Calculated properties

[r2SCAN+rVV10] ZrCl4 adsorbed on bare GaN(10-10), coverage 1.01 per nm², intact: length of the shortest adsorbate-to-surface Cl-Ga bond = 2.33 angstrom, length of the shortest adsorbate-to-surface Zr-N bond = 2.10 angstrom, largest change in d(Zr–Cl) from the free to the adsorbed molecule = 0.358 angstrom
[DFT-r2SCAN] Al/Ta co-doped tetragonal HfO2 (P42/nmc) with 6.25% Al and 6.25% Ta on the cation sites, relaxed lattice parameters and positions (zero stress), one Hf28Al2Ta2O64 SQS, no configurational averaging (remark: not checked against measurements; the tetragonal cell is distorted, and is tetragonal only on average): one third of the trace of the optical dielectric tensor = 4.60
[r2SCAN+rVV10] La/Al co-doped SrTiO3 perovskite (1 La replacing Sr and 1 Al replacing Ti per 4 f.u.), minimum-energy configuration among those tried, (110) film, biaxial strain ε_∥ = 0%, SG P1, a_pc ≤ b_pc (remark: not checked against measurements; for one orientation of the dopants; its symmetry isn't settled; omits the quantum motion that keeps real SrTiO3 non-polar; includes local shifts around the defects): site-averaged Ti polar displacement δ_a = 0.001 angstrom, site-averaged Ti polar displacement δ_b = 0.006 angstrom, mean Ti polar displacement along the c axis = 0.006 angstrom
[LAK on r2SCAN geometries] amorphous In-Ga oxide (In:Ga = 1:5), H atom (neighbours Ga at 1.63 Å (which has 3 O), Ga at 1.75 Å (4 O); nearest O at 2.43 and 2.67 Å) at an O vacancy holding one H (charge +1; as H on metal; the missing O was bonded to 3 Ga; nearest metals Ga at 1.8 Å, Ga at 1.8 Å, Ga at 2.2 Å, Ga at 3.5 Å and Ga at 3.9 Å) (remark: such values missed their lab check, which had only other elements; a learned potential made the glass): C_Q(²H) = 0.077 MHz, EFG asymmetry parameter η = 0.42
[r2SCAN+rVV10//rev-vdW-DF2] the reaction Co(acac)3* → Co(acac)2* + acac* on Si-terminated CoSi2(111), acac: acetylacetonate (remark: this method puts whole depositions too far uphill): Δ_rE for separately adsorbed species = -1.40 eV
[transition-state theory on rev-vdW-DF2//r2SCAN+rVV10] amorphous HfO2 with 6.7 OH per nm², reaction [C6H6N]* + MoCl5 → Cl* + [C6H6N]MoCl4 at a full inhibitor layer of aniline (bound by aniline + OH* → C6H6N* + H2O; 4.2 per nm²), 1.19 nm² cell, gas at 10 Pa (remark: not checked against measurements; from a constrained structure, not a true saddle; one patch of a glass that a learned potential made; the adsorbed precursor is ionized, so this holds only at about one per cell; with estimated vibrations): E_a(from adsorbed state, 400 °C) in the Arrhenius rate law = 1.26 eV, log10 of the forward rate constant from the adsorbed state (s⁻¹) at 400 °C = 1.5
[r2SCAN on r2SCAN+rVV10 geometries] amorphous Si3N4 with 4.3 NH2 and 4.3 NH per nm², surface N atom (bonded to 2 H and Si, and to Hf of the adsorbate; 0.1 Å above the adsorbate-free surface's top heavy atom) beside intact adsorbed HfCl4, coverage 0.86 per nm² (remark: one small patch, and a learned potential made the glass; the surface is metastable, as it has a lower form): net Bader charge of the nitrogen atom in the ground state = -1.62 e, QTAIM charge of N in the presence of the core hole, including the hole's charge = -1.48 e
[optB88-vdW//rev-vdW-DF2] Mo(cyclo[CCHCHCHCH])Cp adsorbed on Si-terminated hexagonal MoSi2(10-11) (remark: the same calculation in rev-vdW-DF2 missed its lab check): E_f [reference phases: Mo(s), CH4(g), H2(g)] = 9.79 eV
[LAK ΔSCF on r2SCAN geometries] a-InGaZnO4 (low density, 4.75 g/cc), O atom (neighbours Ga at 1.83 Å (which has 4 O), Ga at 1.93 Å (5 O), Ga at 1.99 Å (5 O); 2.71 Å from the defect) at an O vacancy (charge +2; the missing O was bonded to 1 In and 2 Ga; nearest metals In at 2.0 Å, Ga at 2.7 Å, Ga at 3.0 Å, Ga at 3.2 Å and Ga at 3.7 Å) (remark: not checked against measurements; a learned potential made the glass; includes a lasting rearrangement of the glass; without the cell's charged background, about 0.2 eV higher per unit of positive charge): O 1s core-level binding energy shift relative to the O average in the defect-free film = 0.24 eV
[PBEsol on r2SCAN geometries] cubic Al [Fm-3m], Cd substituting for Al at the unstable stacking fault for 1/6[11-2] slip on (111) (remark: not checked against measurements): segregation energy at the site closest to the fault plane (negative = bound) = -0.052 eV
[r2SCAN ΔSCF on r2SCAN+rVV10 geometries] bare Co(0001), surface Co atom (bonded to H and 9 Co; level with the adsorbate-free surface's top heavy atom; one of 2 alike) beside the adsorbed product of the step EtSH → SEt* + H* (EtSH dissociates at a bond to H), coverage 1.19 per nm² (remark: its lab check passed, but had no case like this; the product may have lower forms; about the mean of a spin-split line): binding energy offset of the cobalt 2p3/2 photoemission peak from the substrate's own peak = -0.06 eV, ΔBE_initial(Co 2p3/2) vs. substrate peak = -0.09 eV, final-state (screening) contribution to the Co 2p3/2 binding energy shift from the substrate line = 0.03 eV
[DFT-HSE06] N dangling bond (back-bonded to two Ga and one Al) near the Al2O3/Al0.25Ga0.75N(0001) interface, 1.3 Å from the Al2O3/N-face Al0.25Ga0.75N(000-1) interface (interface 2), on the Al0.25Ga0.75N side (remark: one site in one model): spin-only total magnetic moment of the supercell, charge state -1 = 0.00 Bohr magnetons, nearest-neighbor distance of the N atom, to Al, charge state -1 = 1.809 angstrom, IAO charge of the N atom, charge state -1 = -0.99 e
[r2SCAN+rVV10] a-Al2O3 with a surface OH coverage of 7.2 per nm², reaction O-H* + AlMe3 → O-AlMe2* + CH4 (AlMe3 = trimethylaluminium) at a full inhibitor layer of (dimethylamino)trimethylsilane (bound by SiMe3(NMe2) + H* → SiC3H9* + C2H7N; 2.7 per nm²), A = 1.11 nm² per cell (remark: one patch of a glass that a learned potential made; the slab has a lower form): reacting H···C separation at the transition state = 1.33 angstrom, reacting Al···O separation at the transition state = 2.89 angstrom, reacting O···H separation at the transition state = 1.29 angstrom, reacting Al···C separation at the transition state = 2.19 angstrom
[DFT (LDA)] wurtzite AlN with Li on 4.17% of the cation sites and P on 4.17% of the cation sites, stress-free, one quasi-random Al44Li2P2N48 cell, single domain (remark: not checked against measurements): stiffness matrix element C11 = 375 GPa, stiffness matrix element C12 = 137 GPa, stiffness matrix element C13 = 108 GPa, stiffness matrix element C33 = 349 GPa, stiffness matrix element C44 = 111 GPa
[DFT-PBEsol] cubic TiN [Fm-3m], close-packed step with a square microfacet (A-step) on the N termination of the (111) surface, 1 ML step without reconstruction, from vicinal (335) (w_terrace = 9.5 Å), 2nd most stable step-edge termination at mid-range μ in PBEsol, CN_min = 3 (Ti), ΔN_N = −1.3 per period referenced to bulk and terraces, at the 5-coordinate Ti site, neighbour cutoff 2.53 Å: displacement u_⊥ from the bulk lattice site (normal to the vicinal plane, positive outwards) = 0.04 angstrom, average bond length change relative to bulk = -2.5 %, occupied d-band center relative to the Fermi level = -3.34 eV
[DFT-HSE06] amorphous indium gallium zinc oxide (In:Ga:Zn = 1:4:1 in atomic ratio) with interstitial oxygen, at a site where it rests at charge 0 as a peroxide ion, with O bonded to Ga at 1.90 Å, Zn at 2.00 Å, and O bonded to Ga at 2.00 Å, Ga at 2.18 Å, Fermi level at the conduction band minimum, against ½O2 (remark: a learned potential made the glass; not checked against measurements, and a related check on crystals missed; a single hole may be bound too weakly; one site in one model): formation energy in charge state -1 = -0.44 eV
[B2GP-PLYP-D3(BJ)//ωB97X-D3(BJ)] gas-phase ion-pair formation e⁻ + ZnMe2(PMe3) → ZnMe(PMe3)⁺ + CH3⁻ + e⁻ (remark: not checked against measurements): thermodynamic energy threshold E_thr at 0 K = 7.44 eV
[PBEsol ΔSCF on r2SCAN+rVV10 geometries] (101) face of alpha-cristobalite SiO2 carrying 4.9 hydroxyls per square nanometre as single silanols, Cl atom (in Cl3H2HfO3Zr; bonded to Zr; accepting an H bond from O; one of 3 alike) of the adsorbed product of the step Hf-O-H* + ZrCl4 → Hf-O-ZrCl3* + HCl (earlier: HfCl4 binds at O-H and loses Cl as HCl, then H2O replaces the grafted group's Cl with OH, releasing HCl (three times)), coverage 0.61 × 10¹⁴ cm⁻² (remark: its lab check passed, but had no case like this; the product may have lower forms): Cl 2p3/2 core-electron binding energy (CEBE) from the adsorbate-free substrate's vacuum level on a scale anchored to one measured line = 204.59 eV
[rev-vdW-DF2//r2SCAN+rVV10] H-passivated Si(110) with a single H bonded to every outermost Si atom, AsH3 adsorbed, A = 1.25 nm² per cell (remark: not checked against measurements): molecular ΔE_ads (negative for binding) = -0.15 eV
[r2SCAN+rVV10] amorphous AlOF, reaction Al(HCOO)2* + F* + HCOOH(g) → Al(HCOO)3* + HF(g) at a top Al atom (originally bonded to 4 F and 2 O), in a rebuilt form of the surface, 1.39 nm² cell (remark: not checked against measurements; a state may be metastable; one site of one small amorphous model): ΔE of ligand uptake = 0.68 eV
[HISS] single N-for-O substitution in an amorphous oxide with cation composition In:Ga:Zn = 2:1:3, on a threefold-coordinated O site with Zn (1.85, 2.10 Å) and In (2.15 Å) neighbors in the pristine host (remark: a learned potential made the glass; not checked against measurements, and a related check on crystals missed; one site in one model): (1+/1-) level's depth below the conduction band minimum = 0.91 eV, (1+/1-) level relative to the valence band maximum = 2.00 eV
[B3LYP-D4/C-PCM] second intermediate in the aqueous cleavage of the Si-O bond of Si(OSiH3)(OH)2-OSiH3 (a cluster model of SiO2) by water (helped by HF), 3 further explicit waters, etchant at 1 mol/L, associative path; at this point: adduct: length of the Si–O bond to the leaving group = 1.649 angstrom
[optB88-vdW//rev-vdW-DF2] step from cyclo[C(C(CH2)2)CCHC(CH3)CHCH]* and O* (initial state) to cyclo[C(C(CH)(CH2))CCHC(CH3)CHCH]* and OH* (final state) on the Ru(10-15) facet (remark: not checked against measurements): Δ_rE for separately adsorbed species = 0.02 eV
[DFT-r2SCAN] Hf2InC MAX phase [P63/mmc], r2SCAN structure: ballistic conductance per unit area across the (0001) plane = 0.147 ×10¹⁵ S/m², ballistic conductance per unit area across the (10-10) plane = 0.442 ×10¹⁵ S/m², ballistic conductance per unit area across the (11-20) plane = 0.421 ×10¹⁵ S/m², ballistic conductance per unit area across the (10-11) plane = 0.437 ×10¹⁵ S/m²
[CCSD(T)//ωB97X-D3(BJ)] the gas-phase dissociation CoCl(CO)2 → Co(CO)2 + Cl (remark: not checked against measurements): energy required to break the bond at T = 0 K = 3.67 eV
[DFT-PBEsol] hexagonal CaNi2Si [P6_3/mmc] (remark: not checked against measurements): ballistic conductance per unit area across the (0001) plane = 0.358 ×10¹⁵ S/m², ballistic conductance per unit area across the (10-10) plane = 0.944 ×10¹⁵ S/m², ballistic conductance per unit area across the (11-20) plane = 0.924 ×10¹⁵ S/m², ballistic conductance per unit area across the (10-11) plane = 0.900 ×10¹⁵ S/m², ⟨G/A⟩ in the ballistic limit, averaged over all plane normals = 0.779 ×10¹⁵ S/m²
[HSE06 on r2SCAN geometries] amorphous oxide with a metal composition of In:Ga:Zn = 2:2:1, H atom (of a hydroxyl; nearest O at 0.988 and 1.82 Å; its O has In at 2.17 Å (which has 6 O), In at 2.26 Å (5 O), In at 2.46 Å (6 O)) at interstitial H (charge -1; as a hydroxyl; nearest metals Zn at 2.5 Å, In at 2.6 Å, In at 2.6 Å, Zn at 2.9 Å and Ga at 3.0 Å) (remark: such values missed their lab check, which had only other elements; a learned potential made the glass; metals trap two of the electrons, and in HSE06 such forms are almost never as stable as charge +1; includes a lasting rearrangement of the glass): C_Q(²H) = 0.229 MHz, EFG asymmetry parameter η = 0.05
[r2SCAN+rVV10] adsorbed AsH3 on the Si0.5Ge0.5(100)-2×1 surface with singly H-terminated dimers (one H per dimer atom), adsorbed as the whole molecule, 0.82 per square nanometre (remark: one random arrangement of the alloy): net QTAIM charge of the adsorbate = -0.01 e, adsorbate-induced shift of the vacuum level = 0.00 eV
[DFT-r2SCAN] polar Pca2₁ HfO2 with cation-site Sc and anion-site F fractions of 6.25% and 3.12% respectively, stress-free cell, one SQS of composition Hf30Sc2O62F2, uniform +P to -P reversal, polar ↔ spacer layers (remark: not checked against measurements): reaction energy of polarization switching, E_final − E_initial, without dopant rearrangement = 33.6 meV per formula unit, spontaneous polarisation along c, taken as half the switched charge = 50.0 μC cm⁻²
[DFT-PBEsol] Al/F co-doped SrHfO3 perovskite (1 Al replacing Hf and 1 F replacing O per 8 f.u.), stress-free P1 cell, most stable ordering found, pseudocubic frame with a ≤ b ≤ c (remark: the same calculation in r2SCAN+rVV10 missed its lab check): polar soft-mode frequency ω_SM along a = 179 cm-1, soft-mode frequency (E ∥ b) = 201 cm-1, soft TO mode frequency for E ∥ c = 183 cm-1, soft-mode fraction of the ionic dielectric constant along a = 0.08, fractional soft-mode contribution to ε_ion along b = 0.11, fraction of the c-axis ionic permittivity due to the soft mode = 0.12
[LAK on r2SCAN geometries] amorphous oxide with a metal composition of In:Ga:Zn = 1:1:2, O atom (bonded to 1 Ga and 2 Zn; 2.78 Å from the defect) at an O vacancy holding two H (charge +2; as one H on metal and a hydroxyl; the missing O was bonded to 2 In and 2 Zn; nearest metals Zn at 1.8 Å, In at 2.1 Å, In at 2.4 Å, Zn at 3.0 Å and Ga at 3.4 Å) (remark: such values missed their lab check; a learned potential made the glass): ¹⁷O QCC (C_Q) = 4.61 MHz
[harmonic transition-state theory on r2SCAN+rVV10//rev-vdW-DF2] the reaction CH3CH* → CH3C* + H* on Si-terminated TiSi(210) (axes b < c < a) (remark: the same calculation in rev-vdW-DF2 missed its lab check on barriers): log10 of the forward rate constant in s⁻¹ at 200 °C = 4.0, log10 of the forward rate constant in s⁻¹ at 300 °C = 5.6, log10 of the forward rate constant in s⁻¹ at 400 °C = 6.8, log10(k_rev/s⁻¹) at 300 °C, per site at unit coverages = 8.1